Pt3PdSi2 (Amm2, orthorhombic), neutral silicon-on-palladium antisite (site 1 of 2), 36-site supercell
functional: DFT-PBEsol
mean radial displacement of the defect's first coordination shell (positive outward): 0.026 Å
largest displacement magnitude among host-lattice atoms: 0.259 Å

HfZr2W3N6 (P-6, hexagonal)
functional: PET-OMat-S (machine-learned potential)
incompressibility: 277 GPa

M'-type yttrium tantalate, (010) slab, t_film = 11.1 Å
functional: DFT-PBE
electron affinity: 3.44 eV

VOCl, neutral V vacancy in a sheet, 24-atom cell
functional: DFT (LDA)
electronic density of states near the Fermi level (within about 0.4 eV): 0.699 states/eV per atom
spin polarisation near the Fermi level: 93.18 %
total magnetization of the cell: 10.97 μB
maximum local spin moment: 1.566 μB